At the B2GP-PLYP-D3(BJ)//ωB97X-D3(BJ) level, e + PdF3 → F + PdF2+ + 2e (dissociative ionization, gas phase) (remark: not checked against measurements; a ground state's spin is unsure) shows a thermochemical threshold at 0 K of 13.27 eV.
According to ωB97M-V//ωB97X-D3(BJ), gaseous SeCl(SH) (name: chloro(sulfanyl)selenium) (remark: not checked against measurements) has a vertical ionisation energy (VIE) of 9.32 eV, an adiabatic ionization potential of 8.94 eV, a vertical electron affinity of 0.38 eV, an adiabatic electron affinity EA_ad of 1.81 eV and a VDE (anion) of 3.45 eV.
At the transition-state theory on optB88-vdW//r2SCAN+rVV10 (no better than guessing on published processes) level, the initial uptake of bis(ethylcyclopentadienyl)ruthenium after the inhibitor bis(dimethylamino)dimethylsilane (100 Pa; a layer with a one-molecule gap in each cell wherever it stays, which leaves SiOCH with none) on bare Ru(0001) versus methylated amorphous SiO2 (a model of SiOCH), with 2.8 Si-CH3 and 1.4 OH per nm² (precursor at 10 Pa) (remark: r2SCAN+rVV10 missed its lab check on sticking probabilities; first steps on ideal surfaces, not a film's selectivity; one patch of a glass that a learned potential made; the limits are for a further step that takes 1 s or no time; the slab may have a lower form; this approach missed its lab check on selectivity; uptake on Ru(0001) may be too high; uptake on SiOCH may be too high) shows a lower bound on log10(r_uptake on Ru(0001) / r_uptake on SiOCH) at 150 °C of 14.4 and an upper bound on log10 of the uptake-rate ratio, Ru(0001) to SiOCH, at 150 °C of 18.1.
At the LAK on r2SCAN geometries level, a Zn atom (bonded to 4 O at 1.91 to 2.08 Å) in amorphous In-Zn oxide (In:Zn = 2:1) (defect-free, quenched sample 2) (remark: such values missed their lab check; a learned potential made the glass; the sign means little, as η is near 1) shows a QCC C_Q for Zn-67 of 16.0 MHz.
At the HSE06 ΔSCF on r2SCAN geometries level, an In atom (with a share of the trapped electrons; neighbours O at 2.10, 2.19, 2.30, 2.37 and 2.59 Å; nearest metal In at 2.90 Å; 1.7 Å from the defect) at an O vacancy (charge 0; the missing O was bonded to 2 In and 1 Ga; nearest metals In at 1.7 Å, In at 1.8 Å, Ga at 2.2 Å, In at 3.6 Å and Zn at 3.8 Å) in amorphous indium gallium zinc oxide with an atomic ratio of In:Ga:Zn = 10:1:1 (remark: not checked against measurements; a learned potential made the glass; it may ionize in a larger cell) shows an E_B(In 3d) − ⟨E_B(In 3d, defect-free film)⟩ of -0.72 eV.
At the RPBE-D3//r2SCAN+rVV10 level, HBr precursor or reactant on an unpassivated monoclinic HfO2(-111) surface (undissociated, 0.76 molecules/nm²) (remark: not checked against measurements; at best metastable, as a reacted form is lower in r2SCAN+rVV10) shows an adsorption energy (negative if bound) of -0.36 eV.
According to ωB97M-V/C-PCM//B3LYP-D4, the H3PO4-promoted aqueous-phase hydrolysis of the Si-N linkage in the Si(OH)3-NHBH2 cluster representing SiBN (3 additional explicit water molecules, 1 M etchant, direct pathway without adduct formation) (remark: this method missed its lab check; the change with temperature is unreliable; ωB97M-V's Si-N barriers are far below those from measured etch rates) has a log10 of the Eyring rate constant per bond (s⁻¹) at 80 °C and 1 M etchant of -2.6 and a log10 of the Eyring rate constant per bond (s⁻¹) at 160 °C and 1 M etchant of -1.5.
According to r2SCAN molecular dynamics, the recoil ejection of O from the surface of α-cristobalite SiO2(101) with 4.9 Si-CH3 per nm² (kick along the outward normal to the O atom, which has 2 O-Si bonds to the surface and lies 2.45 Å below the highest atom, 1.63 nm² cell at 0 K, one trajectory after a recoil of 11.92 eV) has an O rise (t = 4.61 fs) of 0.54 Å, an O rise (t = 9.96 fs) of 1.07 Å, an O rise (t = 15.84 fs) of 1.50 Å, an O rise (t = 26.27 fs) of 2.03 Å, an O rise (t = 39.77 fs) of 2.53 Å and an O rise (t = 56.27 fs) of 3.00 Å.
According to HSE06 on r2SCAN+rVV10 geometries, a stack of MoSe2, WSe2 and WSe2 (bottom to top) in AbA BcB AbA stacking (site order bottom to top, uppercase = anion, coherently strained layers) (remark: not checked against measurements) has a vacuum-aligned VBM at Γ (upper-side vacuum) of -5.294 eV, a fraction of the VBM state localized on layer 1 from the bottom of 13 %, a fraction of the VBM state localized on layer 2 from the bottom of 63 %, a fraction of the VBM state localized on layer 3 from the bottom of 24 %, a CBM at K vs. vacuum (top surface) of -3.780 eV and a wavefunction weight on layer 1 from the bottom at the conduction band edge E_c of 100 %.
According to r2SCAN + T-matrix and Boltzmann transport, vanadium on the Mg site in MgO (charge state 0, 3 unpaired spins, defect concentration 1e20 cm⁻³) (remark: this method missed its lab check; leaves out scattering by the defect's spin or reorientation) has a κ_lat at room temperature with the defects modeled as pure mass disorder of 47.7 W/m-K and a κ_L (300 K, defect IFC perturbation only) of 51.7 W/m-K.
At the r2SCAN+rVV10 level, the reaction HfI4 → HfI3* + I* at a full inhibitor layer of 3-hexyne (bound by hexyne → C6H9* + ½ H2; 2.7 per nm²) on clean (111) facet of Cu (supercell area of 1.48 nm²) (remark: the inhibitors move aside, over an unknown barrier) shows a TS bond length of the reacting Hf–I pair of 3.98 Å and a TS bond length of the reacting I–Cu pair of 2.82 Å.
At the r2SCAN-D4//ωB97X-D3(BJ) level, gaseous HfCl3(OPh) (name: trichloro(phenoxo)hafnium) (remark: not checked against measurements) shows a vertical ionisation energy (VIE) of 8.73 eV, an adiabatic ionization potential of 8.37 eV, a vertical electron affinity of 0.29 eV, an adiabatic electron affinity EA_ad of 0.94 eV and a VDE (anion) of 2.32 eV.